{"formula": "KNbO3", "sg": "Pm-3m", "xc": "HSE06+BSE", "median of the energy distribution of optical transitions [eV]": 5.264}